| Crystal | Space group | experimental value | Method | Energy of formation [eV per atom] |
|---|---|---|---|---|
| rock-salt hafnium mononitride | - | formation enthalpy = -374 kJ/mol (298 K) | revTPSS | -1.83 |
| chalcopyrite CuInSe2 | I-42d | formation enthalpy = -200 kJ/mol | B3LYP | -0.62 |